Calculated properties

Q: What does r2SCAN meta-GGA give for Ba8Nb7O24 (space group P3m1)?
A: The ρ_calc is 6.27 g/cc.

Q: What does r2SCAN meta-GGA give for CeRuSiH (space group P4/nmm)?
A: The ρ_calc is 6.93 g/cc.